Calculated properties

Si(001)-2×1 with all other surface sites capped by H, band of the Si-Si stretch of SiH3 bonded to Si (mixed with the motion of the slab's own bonds; one mode per cell) at the reacting site after the step SiH3Cl(g) → SiH3* + Cl* (at the two atoms of one dimer (bare Si and bare Si)), 2.4 nm² cell
functional: GGA-PBEsol
remark: the product may have lower forms
harmonic frequency: 462 cm⁻¹

low-cristobalite SiO2(101) (single-silanol coverage: 4.9 nm⁻²), gain peak (mostly the O-H stretch of OH bonded to Si) in the infrared difference spectrum (after less before, reacting groups only, field normal to the surface, 20 cm-1 line width) of the step O-HfI3* + H → O-HfI2* + HI (earlier: HfI4 binds at O-H and loses I as HI), 1.6 nm² cell
functional: r²SCAN+rVV10
remark: such values missed their lab check in r2SCAN+rVV10; the product may have lower forms
harmonic frequency: 3817 cm⁻¹

cubic Sc2O3 in Ia-3, vacancy of O next to interstitial H, charge -1, C1 symmetry, local vibrational mode: the 3rd highest of 3
functional: HSE06 at r²SCAN's lattice
harmonic wavenumber for a supercell of 80 lattice sites with single-k-point sampling: 748 cm⁻¹

HfO2(-111) (monoclinic, hydroxylated, terminal OH 2.3/nm², bridging OH 2.3/nm²), band of the O-H stretch of hydrogen-bonded OH bonded to two Hf (one mode per cell) at the reacting site before the step O-H* + InMe3 → O-InMe2* + CH4, 1.3 nm² cell
functional: rev-vdW-DF2
remark: such values missed their lab check in r2SCAN+rVV10
harmonic frequency: 2949 cm⁻¹

4H-silicon carbide, beryllium atom occupying a silicon lattice site, 4H polytype, charge -2, C3v symmetry, local vibrational mode: the highest of 3, mostly of atoms other than the defect's Be, in a phonon gap
functional: r²SCAN
remark: its lab check passed, but had no case like this
harmonic vibrational frequency: 700 cm⁻¹

Mo(110) covered by half a monolayer of O in 3-fold hollow sites with (2×1) periodicity, band of the rock of CH3 bonded to N (the highest in wavenumber of 4 such; one mode per cell) at the reacting site after the step SiMe3(NMe2) → SiMe3* + NMe2*, 1.1 nm² cell
functional: rev-vdW-DF2
remark: such values missed their lab check in r2SCAN+rVV10; the product may have lower forms
harmonic frequency: 1171 cm⁻¹

germanium, silicon–antimony complex (Si_Ge–Sb_Ge), at the measured lattice, charge +1, C3v symmetry, local vibrational mode: the 2nd highest of 2, mainly a stretch of Sb-Si
functional: GGA-PBEsol
harmonic wavenumber for a supercell of 64 lattice sites with single-k-point sampling: 350 cm⁻¹

H-terminated Si0.5Ge0.5(100)-(2×1) (one H per dimer atom), band of the N-C stretch of CH2 bonded to C and N (mixed with the C-C stretch of CH3 bonded to C; the lower in wavenumber of 2 such; one mode per cell) at the reacting site after the step Si-H* + Hf(NEtMe)4 → Si-Hf(NEtMe)3* + HNEtMe, 1.2 nm² cell
functional: r²SCAN+rVV10
remark: one random arrangement of the alloy; the product may have lower forms
harmonic frequency: 888 cm⁻¹
ν̃_harm with H replaced by ²H: 738 cm⁻¹

cubic yttria in Ia-3, oxygen–hafnium complex (O_i–Hf_Y), charge -2, C1 symmetry, local vibrational mode: the 2nd highest of 3
functional: PBEsol at r²SCAN's lattice
remark: its lab check passed, but had no case like this; may lie within the host's longitudinal optical band
harmonic vibrational frequency: 616 cm⁻¹

amorphous InGaZnO4 with 6.9 OH/nm², band of the bend of OH bonded to Ga (the higher in wavenumber of 2 such; one mode per cell) at the reacting site after the step O-GaMe2* + H2O → O-GaMe(OH)* + CH4 (earlier: GaMe3 binds at O-H and loses Me as CH4), 1.2 nm² cell
functional: GGA-PBEsol
remark: such values missed their lab check in r2SCAN+rVV10; one small patch, and a learned potential made the glass; the product may have lower forms
harmonic frequency: 912 cm⁻¹

gallium(III) arsenide, selenium–carbon complex (Se_As–C_As), charge 0, Cs symmetry, local vibrational mode: the 2nd highest of 3
functional: PBEsol at r²SCAN's lattice
harmonic wavenumber for a supercell of 64 lattice sites with single-k-point sampling: 566 cm⁻¹

ordered Hf0.5Zr0.5O2 in Pc, yttrium–carbon complex (Y_Zr–C_O), polar orthorhombic phase, Hf and Zr in alternate (001) planes, charge -1, at a 4-fold site of O, C1 symmetry, local vibrational mode: the only one, an asymmetric Hf-C-Zr stretch
functional: PBEsol at r²SCAN's lattice
remark: its lab check passed, but had no case like this
harmonic vibrational frequency: 828 cm⁻¹

cadmium telluride, sodium–silver complex (Na_Cd–Ag_Cd), charge 0, Cs symmetry, local vibrational mode: the 3rd highest of 4 found about its light atoms
functional: r²SCAN
remark: may lie within the host's longitudinal optical band
harmonic vibrational frequency: 164 cm⁻¹
harmonic wavenumber for a supercell of 64 lattice sites with single-k-point sampling: 165 cm⁻¹

Ru(0001) + 1/4 ML O (hcp hollows, 2×2), band of the scissor of CH2 bonded to C and two Ru (mixed with the antisymmetric deformation of CH3 bonded to C; one mode per cell) at the reacting site after the step ZnEt2 → ZnEt* + Et*, 1.0 nm² cell
functional: GGA-PBEsol
remark: such values missed their lab check in r2SCAN+rVV10; the product may have lower forms
harmonic frequency: 1350 cm⁻¹

β-Si3N4(0001) with 6.0 NH2 and 6.0 NH per nm², band of the rock of NH2 bonded to Si (mixed with the twist of NH2 bonded to Hf and Si; the higher in wavenumber of 2 such; one mode per cell) at the reacting site after the step N-H* + N-Hf(NH2)3* → (N)2Hf(NH2)2* + NH3 (earlier: HfCl4 binds at N-H and loses Cl as HCl, then NH3 replaces the grafted group's Cl with NH2, releasing HCl (three times)), 1.5 nm² cell
functional: GGA-PBEsol
remark: such values missed their lab check in r2SCAN+rVV10; the product may have lower forms
harmonic frequency: 941 cm⁻¹

bare (10-10) facet of AlN, band of the C-H stretch of CH3 bonded to N (the 4th highest in wavenumber of 6 such; 2 modes per cell) at the reacting site after the step Hf(NMe2)4 → Hf(NMe2)3* + NMe2*, 0.9 nm² cell
functional: r²SCAN+rVV10
remark: the product may have lower forms
intensity-weighted average harmonic wavenumber: 3014 cm⁻¹
band position with Morse anharmonic correction: 2881 cm⁻¹
ν̃_harm with H replaced by ²H: 2217 cm⁻¹